Calculated properties

* monoclinic Cr1 Li1 S2 in C2/m, #12, +0.8% isotropic strain within the (001) plane: DFT-PBEsol unit-cell edge length a 5.866 Å, lattice constant b 3.470 Å, length of lattice vector c 5.929 Å, ρ_calc 3.387 g cm⁻³, mean nearest-neighbor separation 2.425 Å, d_min(S–first shell) 2.384 Å [experiment: unstrained Cr1 Li1 S2 (ordered NiAs type, P-3m1): density 3.26 g/cm³ (X-ray density, X-ray diffraction)]
* hexagonal Hf1 Ni6 Zr1 in P-6m2, #187: DFT-PBEsol unit-cell edge length a 5.217 Å, length of lattice vector c 4.242 Å, ρ_calc 10.33 g cm⁻³, mean nearest-neighbor separation 2.490 Å, d_min(Zr–first shell) 2.610 Å, longest Zr–X distance (X = first-shell neighbor) 2.657 Å
* monoclinic Al1 B5 N6 in Cm, #8, -2.4% isotropic strain within the (100) plane: DFT (LDA) unit-cell edge length a 13.94 Å, lattice constant b 2.552 Å, length of lattice vector c 4.198 Å, ρ_calc 3.670 g cm⁻³, mean nearest-neighbor separation 1.548 Å, d_min(N–first shell) 1.479 Å
* RhCoAl2 in P4/mmm: DFT-PBE unit-cell edge length a 4.144 Å, length of lattice vector c 2.946 Å, ρ_calc 7.083 g cm⁻³, mean nearest-neighbor separation 2.542 Å